Calculated properties

CaZnPb (P6<sub>3</sub>/mmc, no. 194), r²SCAN geometry by r2SCAN with spin–orbit coupling + Boltzmann transport with a constant mean free path (remark: not checked against measurements) → orbital MR (B ⊥ I, Bλ = 100 T nm, three-axis average) 3.1 %, orbital MR (B ⊥ I, Bλ = 1000 T nm, three-axis average) 110 %, longitudinal orbital magnetoresistance Δρ/ρ at Bℓ = 100 T nm, averaged over three axes 0.64 %, longitudinal orbital magnetoresistance Δρ/ρ at Bℓ = 1000 T nm, averaged over three axes 10 %
SiH<sub>3</sub>SiHSiH<sub>3</sub> adsorbed on the Ti-precovered Si-terminated C54-TiSi<sub>2</sub>(111) surface (17.6 Ti/nm²), 1.36 nm² surface supercell by RPBE//rev-vdW-DF2 (remark: the same calculation in rev-vdW-DF2 missed its lab check on clean surfaces; an adsorbed state may be short-lived) → formation energy relative to SiH<sub>4</sub>(g) and H<sub>2</sub>(g) -1.72 eV, E<sub>ads</sub> − E<sub>ads</sub>(clean surface), positive if weaker -1.97 eV
(0001) surface of β-Si<sub>3</sub>N<sub>4</sub> covered by 6.0 NH<sub>2</sub> and 6.0 NH per nm², reaction N-H* + SiH3(NSi2H6) → N-SiH3* + disilazane (first ligand exchange), surface cell area 1.50 nm² by r2SCAN+rVV10 → change in activation energy on including ZPE, with the adsorbed state as the initial state -0.03 eV, ZPE correction to the apparent activation barrier, measured from the separated reactants 0.01 eV, change in zero-point energy on adsorption, before reaction 0.04 eV, ZPE correction to the reaction energy, separated reactants → separated products -0.02 eV
hydrogenated a-SiC containing 42 atom % H (Si<sub>40</sub>C<sub>44</sub>H<sub>60</sub> supercell), reaction Si-Si + HCl → Si-Cl + H-Si of one molecule with one Si-Si bond, at one 2.39 Å bond picked as typical, with the attacked Si bonded to 2 C and 2 Si, and the leaving Si to 1 H, 2 C and 1 Si at angles of 98°, 116° and 116° to the bond by PBE0-D3(BJ) on r2SCAN+rVV10 geometries (remark: not checked against measurements; the glass is a bond-switching model) → energy of the molecular precursor state relative to the gas-phase molecule plus the empty glass 0.06 eV